| Crystal | System | Theory | Remark | Intensity-weighted ⟨ν̃_harm⟩ [cm-1] |
|---|---|---|---|---|
| hydroxylated (101) face of α-cristobalite SiO$_{2}$ with 4.9 OH nm⁻² present as single silanols | band of the O-H stretch of weakly hydrogen-bonded OH bonded to Si (the higher in wavenumber of 2 such; 2 modes per cell) at the reacting site before the step O-SiMe3* + SiCl4 → O-SiCl3* + SiMe3Cl (earlier: SiMe3(NMe2) binds at O-H and loses NMe2 as HNMe2), cell area 1.6 nm² | GGA-PBEsol | such values missed their lab check in r2SCAN+rVV10 | 3574 |